{"compound": "(100)-oriented RbKPtTe2 surface", "space_group": "Imm2, orthorhombic", "system": "film 10.0 angstroms in thickness", "method": "r2SCAN+rVV10", "remark": "doubtful: it includes the strain energy of another functional's geometry", "surface energy γ [J m⁻²]": 0.8}
{"compound": "(001)-oriented RhSbS surface", "space_group": "P2_13, cubic", "system": "film 9.0 angstroms in thickness", "method": "PBEsol", "surface energy γ [J m⁻²]": 1.1}
{"compound": "(100)-oriented Sc4Zr5 surface", "space_group": "I4/mmm, tetragonal", "system": "film 9.5 angstroms in thickness", "method": "PET-MAD-S 1.6 (machine-learned potential)", "surface energy γ [J m⁻²]": 1.6}
{"compound": "CoSe2", "space_group": "Fd-3m", "system": "(001) surface, 7.2 Å film", "method": "LDA", "remark": "doubtful: it includes the strain energy of another functional's geometry", "surface energy γ [J m⁻²]": 0.6}